## tetragonal BiMoTi₂ (P4/mmm), neutral molybdenum on the titanium site, 32-atom cell, chemical potentials of the pure elements
MACE-MPA-0 (machine-learned potential) results
formation energy: 0.81 eV

## monoclinic Co₄Rh₄W (Cm)
r2SCAN-L results
density of states within about 0.4 eV of the Fermi level: 1.203 states/eV per atom
spin polarisation near the Fermi level: -41.95 %
largest spin moment on one atom: 1.685 μB

## tetragonal Al₂CaGa₂ (P4/nmm), (100) face, 4.3-Å-thick slab
rVV10 results
remark: doubtful
density of states within about 0.2 eV of the Fermi level: 0.412 states/eV per atom

## K3MoO3F3 (R3), Ta substituting for Mo, 14.3% Ta
PBEsol results
calculated widest gap near the Fermi level: 3.586 eV
calculated gap between filled and empty levels: 0.259 eV

## orthorhombic AsMgPd₂ (Cmcm)
r2SCAN results
density of states within about 0.2 eV of the Fermi level: 0.350 states/eV per atom

## triclinic Co₂Sc₂Zr₃ (P1̄)
HSE12 results
calculated band gap: 0.00 eV

## TiPd7 (I4/mmm), (100) surface, 7.7 Å film
HSE06 results
density of states within about 0.2 eV of the Fermi level: 0.316 states/eV per atom

## Fe2Ge, (110) film, about 11 Å thick, with Co for the outermost Fe
PBEsol results
work function: 4.72 eV